DFT results

InGaZnO4 in a low-density amorphous state at 5.53 g/cm³, O atom (bonded to 2 In and 2 Zn; 3.81 Å from the defect) at an O vacancy (charge +2; the missing O was bonded to 2 Ga and 1 Zn; nearest metals Ga at 1.8 Å, Zn at 2.0 Å, Ga at 2.1 Å, Ga at 3.3 Å and Ga at 3.7 Å)
functional: LAK on r²SCAN geometries
remark: such values missed their lab check; a learned potential made the glass
¹⁷O C_Q: -1.73 MHz